First-principles data

According to r²SCAN, an In atom (bonded to 5 O; to 6 O without the defect; 2.97 Å from the defect) at an O vacancy (charge +2; the missing O was bonded to 2 In, 1 Ga and 1 Zn; nearest metals In at 2.3 Å, Zn at 2.5 Å, In at 3.0 Å, Ga at 3.3 Å and Ga at 3.4 Å) in amorphous InGaZnO4 generated with a cooling rate of 270 K/ps (remark: not checked against measurements; a learned potential made the glass; includes a lasting rearrangement of the glass; without the cell's charged background, about 0.2 eV higher per unit of positive charge; with the core hole its sign may differ) has an initial-state indium 1s core-electron binding energy minus its mean value in the film without defects of 0.42 eV and an In 1s binding energy shift in the initial-state approximation, relative to the same atom without the defect of 0.08 eV.